First-principles data

| Formula | Space group | Theory | ρ [g/cm³] | Nearest-neighbor distance averaged over all atoms [Å] | Unit-cell edge length a [Å] | c-axis length [Å] | Average distance from the Al site to its 4 nearest neighbors [Å] |
|---|---|---|---|---|---|---|---|
| Rb2InAlSe4 | I-42m | DFT (PBEsol) | 4.570 | 2.692 | 8.233 | 6.740 | 2.437 |